Computed values

Q: What does MACE-MPA-0 (machine-learned potential) give for MoS8SnVW (space group Cm) (remark: doubtful: it includes the strain energy of another functional's geometry)?
A: The formation energy is -0.56 eV/atom.

Task: estimate the r²SCAN+SOC result for Zr2N (space group I41/amd).
Answer: density of states within about 0.2 eV of the Fermi level 0.401 states/eV per atom

Q: What does MS0 give for substitutional S on the P site (site 2 of 2) in As3In8N3P2 (space group Pm) (1 in 4) (remark: doubtful: it includes the strain energy of another functional's geometry)?
A: The substitution energy is -1.08 eV.

Task: estimate the r²SCAN+D3(BJ) result for substitutional Sn on the In site in Bi2In2Te5 (space group P-3m1) (1 in 8).
Answer: substitution energy 0.13 eV

Task: estimate the LDA result for a (111) slab of L12 Pd3Y (7.0 Å film).
Answer: work function 4.48 eV

Task: estimate the rVV10 result for substitutional Se on the Br site in Br2ClY (space group C2/m) (1 in 16).
Answer: substitution energy 2.61 eV

Task: estimate the SevenNet-l3i5 (machine-learned potential) result for Co2CuTi3 (space group P-3m1).
Answer: volume 13.3 Å³/atom

Task: estimate the PBEsol result for a neutral P vacancy (7-fold site) in Ca2CuMg2P3 (space group P6_3/mmc) (48-atom cell) (remark: doubtful: the moment doesn't fit the electron count, so bands are partly filled on this k-mesh).
Answer: net spin moment of the cell 0.588 μB and largest spin moment on one atom 0.023 μB

Task: estimate the r²SCAN+D3(BJ)-ATM result for a (010) slab of CuGe2P3 (space group Cc) (5.7 Å film).
Answer: computed band gap 0.00 eV
As measured, bulk CuGe2P3 (phase not stated) has a band gap of 0.9 eV (298 K).

Task: estimate the HSE12s result for a (11-20) slab of CoCuSn2 (space group P-6m2) (8.0 Å film).
Answer: net magnetic moment 0.46 μB/atom

Task: estimate the r²SCAN+rVV10 result for NiRu2Y3 (space group P4/mmm).
Answer: density of states within about 0.2 eV of the Fermi level 0.366 states/eV per atom

Q: What does LDA give for a (110) slab of AlAu4Y5 (space group P4/mmm) (5.0 Å film) (remark: doubtful)?
A: The density of states within about 0.2 eV of the Fermi level is 1.055 states/eV per atom.

Q: What does r2SCAN give for a (001) slab of BiIrO4 (space group P2_1/c) (3.7 Å film)?
A: The surface energy is 0.69 J/m2.

Task: estimate the HSE12 result for the (100) surface of La4InTe3 (space group I4/mmm) (6.4 Å film).
Answer: work function 3.17 eV

Q: What does BEEF-vdW give for substitutional Zn on the Co site in CoNbTa (space group Fmmm) (1 in 12)?
A: The substitution energy is 1.11 eV.

Q: What does r²SCAN+rVV10 give for substitutional Sn on the In site (12-fold site) in In2PdSc (space group C2/m) (1 in 16)?
A: The substitution energy is 0.00 eV.

Task: estimate the HSE06 result for the (11-20) surface of Y2NiZnO6 (space group R-3) (8.1 Å film).
Answer: surface energy 1.18 J/m2

Task: estimate the optPBE-vdW result for a (11-20) slab of Ni7Pd (space group R-3m) (6.3 Å film).
Answer: density of states within about 0.2 eV of the Fermi level 1.706 states/eV per atom, spin polarisation near the Fermi level -76.09 % and largest spin moment on one atom 0.784 μB

Task: estimate the TM result for Ag2CoCu2 (space group Fmmm).
Answer: density of states within about 0.4 eV of the Fermi level 0.509 states/eV per atom, spin polarisation near the Fermi level -41.85 % and largest spin moment on one atom 1.580 μB

Q: What does Stillinger-Weber (force field) give for Hg4Se2Te3Zn (space group R3m) (remark: without LO-TO splitting)?
A: The highest zone-center phonon frequency is 289 cm-1.

Q: What does LDA give for a (110) slab of BrF2HgRb (space group P2_1/m) (11.7 Å film) (remark: doubtful: it includes the strain energy of another functional's geometry)?
A: The surface energy is 0.25 J/m2.

Task: estimate the r2SCAN result for a (11-20) film of CuSr (about 8 Å thick).
Answer: density of states within about 0.2 eV of the Fermi level 0.498 states/eV per atom

Task: estimate the HSE06 result for substitutional Co on the Fe site in AlBi2FeO6 (space group R-3) (1 in 4) (remark: not the ground state; doubtful: it includes the strain energy of another functional's geometry).
Answer: substitution energy 1.25 eV

Task: estimate the PBEsol result for substitutional Cu on the Si site in ilmenite-type O3SiZn (space group R-3) (1 in 8).
Answer: net spin moment of the cell 1 μB and largest spin moment on one atom 0.451 μB

Q: What does HSE06 give for a (110) slab of fluorite-type F2Ra (11.2 Å film)?
A: The ionization energy is 7.49 eV.

Task: estimate the PBEsol result for neutral interstitial Cu in Cu2I4Zn (space group I-42m) (35-atom cell, from the pure elements).
Answer: formation energy 2.03 eV

Task: estimate the r²SCAN+D3(BJ) result for a (11-20) slab of Hg3MgTe5Zn (space group R3m) (6.8 Å film).
Answer: computed band gap 1.44 eV

Q: What does HSE06 give for AlCTaZr (space group P6_3mc)?
A: The bulk modulus is 171 GPa.

Q: What does HISS give for a (100) slab of Si (space group C2/m) (12.0 Å film, hydrogen-capped)?
A: The computed band gap is 1.97 eV.
In the lab, bulk Si (diamond-type) shows a band gap of 1.1 eV (indirect).

Task: estimate the GAM result for Hg substituting for Al in Zr3AlC2 MAX phase (space group P63/mmc) (1 in 6).
Answer: substitution energy 0.85 eV

Task: estimate the r2SCAN result for substitutional Hf on the Ti site in TiZn (space group P4/mmm) (1 in 16).
Answer: substitution energy 0.16 eV

Task: estimate the PBEsol result for a (001) slab of Al6NbTi5 (space group Immm) (17.8 Å film).
Answer: work function 4.06 eV